First-principles data

Task: estimate the HSE06 result for scheelite-type LiScF4 (temperature: 300).
Answer: lattice contribution to the thermal conductivity at 300 K, maximum over all directions (Boltzmann transport, HSE06) 4.48 W m-1 K-1, average isotopically pure lattice thermal conductivity at 300 K (BTE, HSE06) 4.46 W m-1 K-1, HSE06-BTE ratio of four-phonon to total scattering for heat-conducting modes at T = 300 K 8.0 %, phonon mean free path at 50% cumulative lattice thermal conductivity at 300 K (BTE, HSE06) 8.6 nm, κ_L along a at 300 K (HSE06, BTE) 4.48 W m-1 K-1 and HSE06-BTE κ_l ∥ b at 300 K 4.48 W m-1 K-1

Q: What does HSE06 give for orthorhombic VO [Pmmn] (temperature: 300) (remark: without scattering by spins)?
A: The lattice contribution to the thermal conductivity at 300 K, maximum over all directions (Boltzmann transport, HSE06) is 64.71 W m-1 K-1, the average isotopically pure lattice thermal conductivity at 300 K (BTE, HSE06) is 54.79 W m-1 K-1, the κ_L along a at 300 K (HSE06, BTE) is 64.71 W m-1 K-1, the HSE06-BTE κ_l ∥ b at 300 K is 53.26 W m-1 K-1 and the c-axis κ_l at T = 300 K obtained by solving the BTE at the HSE06 level is 46.30 W m-1 K-1.

Task: estimate the HSE06 result for osarsite (OsAsS) [P21/c] (temperature: 300).
Answer: lattice contribution to the thermal conductivity at 300 K, maximum over all directions (Boltzmann transport, HSE06) 54.23 W m-1 K-1, average isotopically pure lattice thermal conductivity at 300 K (BTE, HSE06) 48.27 W m-1 K-1, HSE06-BTE ratio of four-phonon to total scattering for heat-conducting modes at T = 300 K 1.4 %, phonon mean free path at 50% cumulative lattice thermal conductivity at 300 K (BTE, HSE06) 172.0 nm, κ_L along a at 300 K (HSE06, BTE) 46.86 W m-1 K-1 and HSE06-BTE κ_l ∥ b at 300 K 41.78 W m-1 K-1

Task: estimate the HSE06 result for monoclinic KMn2FeO6 [C2/m] (temperature: 300) (remark: without scattering by spins).
Answer: lattice contribution to the thermal conductivity at 300 K, maximum over all directions (Boltzmann transport, HSE06) 14.06 W m-1 K-1, average isotopically pure lattice thermal conductivity at 300 K (BTE, HSE06) 9.89 W m-1 K-1, κ_L along a at 300 K (HSE06, BTE) 14.06 W m-1 K-1, HSE06-BTE κ_l ∥ b at 300 K 13.84 W m-1 K-1 and c-axis κ_l at T = 300 K obtained by solving the BTE at the HSE06 level 2.45 W m-1 K-1

Q: What does HSE06 give for trigonal KTl2La3Se6 [P-3m1] (temperature: 300)?
A: The lattice contribution to the thermal conductivity at 300 K, maximum over all directions (Boltzmann transport, HSE06) is 1.34 W m-1 K-1, the average isotopically pure lattice thermal conductivity at 300 K (BTE, HSE06) is 1.07 W m-1 K-1, the 4-phonon to total scattering rate ratio τ_4ph⁻¹/τ_tot⁻¹ for heat-carrying modes at 300 K (HSE06) is 18 %, the phonon mean free path at 50% cumulative lattice thermal conductivity at 300 K (BTE, HSE06) is 5.3 nm, the κ_L along a at 300 K (HSE06, BTE) is 1.34 W m-1 K-1 and the HSE06-BTE κ_l ∥ b at 300 K is 1.34 W m-1 K-1.

Task: estimate the HSE06 result for monoclinic Cu3AgP8 [P21] (temperature: 300).
Answer: lattice contribution to the thermal conductivity at 300 K, maximum over all directions (Boltzmann transport, HSE06) 1.48 W m-1 K-1, average isotopically pure lattice thermal conductivity at 300 K (BTE, HSE06) 1.09 W m-1 K-1, HSE06-BTE ratio of four-phonon to total scattering for heat-conducting modes at T = 300 K 16.0 %, phonon mean free path at 50% cumulative lattice thermal conductivity at 300 K (BTE, HSE06) 30.5 nm, κ_L along a at 300 K (HSE06, BTE) 0.92 W m-1 K-1 and HSE06-BTE κ_l ∥ b at 300 K 1.11 W m-1 K-1

Task: estimate the HSE06 result for tetragonal ZnGa2GeN4 [I-4] (temperature: 300).
Answer: lattice contribution to the thermal conductivity at 300 K, maximum over all directions (Boltzmann transport, HSE06) 89.49 W m-1 K-1, average isotopically pure lattice thermal conductivity at 300 K (BTE, HSE06) 99.72 W m-1 K-1, HSE06-BTE ratio of four-phonon to total scattering for heat-conducting modes at T = 300 K 3.0 %, phonon mean free path at 50% cumulative lattice thermal conductivity at 300 K (BTE, HSE06) 363.1 nm, κ_L along a at 300 K (HSE06, BTE) 89.49 W m-1 K-1 and HSE06-BTE κ_l ∥ b at 300 K 89.49 W m-1 K-1

Task: estimate the HSE06 result for tetragonal MgZnS2 [I-42d] (temperature: 300).
Answer: lattice contribution to the thermal conductivity at 300 K, maximum over all directions (Boltzmann transport, HSE06) 15.49 W m-1 K-1, average isotopically pure lattice thermal conductivity at 300 K (BTE, HSE06) 15.20 W m-1 K-1, HSE06-BTE ratio of four-phonon to total scattering for heat-conducting modes at T = 300 K 8.5 %, phonon mean free path at 50% cumulative lattice thermal conductivity at 300 K (BTE, HSE06) 185.7 nm, κ_L along a at 300 K (HSE06, BTE) 14.30 W m-1 K-1 and HSE06-BTE κ_l ∥ b at 300 K 14.30 W m-1 K-1